DFT results

Calculations on a phosphorus substitutional on sulfur in hexagonal CdS with the study of a defect (r2SCAN+rVV10, along one configuration coordinate) yield a Huang–Rhys parameter S of the defect center of 8.9 and a RT width of the acceptor PL band of 0.27 eV. Calculations on a phosphorus substitutional on sulfur in AgCuGaBS4 (No. 7) with the study of a defect (r2SCAN+rVV10, along one configuration coordinate) yield a Huang–Rhys parameter S of the defect center of 3.4. Calculations on a nitrogen substitutional on oxygen in Zn2Ga2O5 (No. 160) with the study of a defect (r2SCAN, along one configuration coordinate) yield a Huang–Rhys parameter S of the defect center of 15.8 and a RT width of the acceptor PL band of 0.55 eV. Calculations on a nitrogen substitutional on oxygen in Cd2BeO3 (No. 36) with the study of a defect (r2SCAN, along one configuration coordinate) yield a Huang–Rhys parameter S of the defect center of 11.2 and a RT width of the acceptor PL band of 0.45 eV.